Simulation summary

Within PBEsol, Cu3Mo in Pmmn, orthorhombic (on the lattice of MoNi3) is found to have a reflectance R at λ = 589 nm of 56.07 %, a refractive index at a wavelength of 589 nm of 3.435, an extinction coefficient κ (λ = 589 nm) of 3.407, a refractive index at a wavelength of 193 nm of 1.176 and an extinction coefficient κ (λ = 193 nm) of 2.042. cubic TiS2 (+2.25% shear strain between [001] and [110]) was studied in r2SCAN, where its reflectance R at λ = 589 nm equals 43.62 %, its refractive index at a wavelength of 589 nm equals 2.558, its extinction coefficient κ (λ = 589 nm) equals 2.343, its refractive index at a wavelength of 193 nm equals 0.984 and its extinction coefficient κ (λ = 193 nm) equals 1.780. In the lab, unstrained TiS2 (P-3m1) shows a refractive index of 3.79 (at 589 nm, only one index listed). Within r2SCAN-L, AuAgS2 in C2/m, monoclinic is found to have a reflectance R at λ = 589 nm of 45.57 %, a refractive index at a wavelength of 589 nm of 2.754, an extinction coefficient κ (λ = 589 nm) of 2.479, a refractive index at a wavelength of 193 nm of 1.685 and an extinction coefficient κ (λ = 193 nm) of 2.016. TaAs2 in C2/m, monoclinic (+1.5% shear strain between [010] and [001]) was studied in r2SCAN, where its reflectance R at λ = 589 nm equals 47.14 %, its refractive index at a wavelength of 589 nm equals 4.684, its extinction coefficient κ (λ = 589 nm) equals 1.771, its refractive index at a wavelength of 193 nm equals 1.794 and its extinction coefficient κ (λ = 193 nm) equals 2.836. Co5Ru4 in I4/mmm (on the lattice of Co5Pt4) was studied in r2SCAN, where its reflectance R at λ = 589 nm equals 66.59 %, its refractive index at a wavelength of 589 nm equals 3.342, its extinction coefficient κ (λ = 589 nm) equals 4.600, its refractive index at a wavelength of 193 nm equals 0.851 and its extinction coefficient κ (λ = 193 nm) equals 2.038. Fe5CoZn2 in Pbam was studied in r2SCAN, where its reflectance R at λ = 589 nm equals 65.83 %, its refractive index at a wavelength of 589 nm equals 2.441, its extinction coefficient κ (λ = 589 nm) equals 4.091, its refractive index at a wavelength of 193 nm equals 1.418 and its extinction coefficient κ (λ = 193 nm) equals 1.806. Within r2SCAN, Ni3Pt2CoSi6 in P4mm, tetragonal (+1% uniaxial strain along [110], other dimensions held) is found to have a reflectance R at λ = 589 nm of 51.21 %, a refractive index at a wavelength of 589 nm of 3.474, an extinction coefficient κ (λ = 589 nm) of 2.909, a refractive index at a wavelength of 193 nm of 1.974 and an extinction coefficient κ (λ = 193 nm) of 2.497. Within LDA, β-HgS (+3.6% uniaxial strain along [110]) is found to have a reflectance R at λ = 589 nm of 30.90 %, a refractive index at a wavelength of 589 nm of 3.187, an extinction coefficient κ (λ = 589 nm) of 0.959, a refractive index at a wavelength of 193 nm of 2.209 and an extinction coefficient κ (λ = 193 nm) of 1.339. As measured, unstrained HgS (F-43m) has a refractive index of 3.37 (at 589 nm, 4-coordinate polymorph). Within r2SCAN, FeMnLa2O6 in R-3, rhombohedral is found to have a reflectance R at λ = 589 nm of 27.22 %, a refractive index at a wavelength of 589 nm of 2.044, an extinction coefficient κ (λ = 589 nm) of 1.403, a refractive index at a wavelength of 193 nm of 2.254 and an extinction coefficient κ (λ = 193 nm) of 0.899. In12Mn in Im-3, cubic was studied in r2SCAN, where its reflectance R at λ = 589 nm equals 85.41 %, its refractive index at a wavelength of 589 nm equals 1.519, its extinction coefficient κ (λ = 589 nm) equals 5.942, its refractive index at a wavelength of 193 nm equals 0.216 and its extinction coefficient κ (λ = 193 nm) equals 1.871. CuThPO in P4/nmm, tetragonal (+2% biaxial strain in the (110) plane) was studied in WC, where its reflectance R at λ = 589 nm equals 46.10 %, its refractive index at a wavelength of 589 nm equals 4.448, its extinction coefficient κ (λ = 589 nm) equals 1.824, its refractive index at a wavelength of 193 nm equals 2.060 and its extinction coefficient κ (λ = 193 nm) equals 2.137. Within r2SCAN, VBBiO in P4/nmm is found to have a reflectance R at λ = 589 nm of 61.41 %, a refractive index at a wavelength of 589 nm of 3.765, an extinction coefficient κ (λ = 589 nm) of 4.040, a refractive index at a wavelength of 193 nm of 0.695 and an extinction coefficient κ (λ = 193 nm) of 1.802. Pt2Si3 in P63/mmc, hexagonal (+1% uniaxial strain along [11-20]) was studied in OFR2, where its reflectance R at λ = 589 nm equals 47.57 %, its refractive index at a wavelength of 589 nm equals 2.918, its extinction coefficient κ (λ = 589 nm) equals 2.629, its refractive index at a wavelength of 193 nm equals 2.076 and its extinction coefficient κ (λ = 193 nm) equals 2.021. Within mTASK, Ga4S2Se3Te in Pm, monoclinic is found to have a reflectance R at λ = 589 nm of 23.01 %, a refractive index at a wavelength of 589 nm of 2.795, an extinction coefficient κ (λ = 589 nm) of 0.345, a refractive index at a wavelength of 193 nm of 2.373 and an extinction coefficient κ (λ = 193 nm) of 1.473. GaCu2AuS4 in I-42m, tetragonal was studied in optB88-vdW, where its reflectance R at λ = 589 nm equals 4.313 %, its refractive index at a wavelength of 589 nm equals 1.457, its extinction coefficient κ (λ = 589 nm) equals 0.232, its refractive index at a wavelength of 193 nm equals 2.126 and its extinction coefficient κ (λ = 193 nm) equals 1.453. Within PBEsol, SnNiRe in P-43m, cubic (at 10 GPa) is found to have a reflectance R at λ = 589 nm of 55.38 %, a refractive index at a wavelength of 589 nm of 3.790, an extinction coefficient κ (λ = 589 nm) of 3.321, a refractive index at a wavelength of 193 nm of 1.427 and an extinction coefficient κ (λ = 193 nm) of 2.555.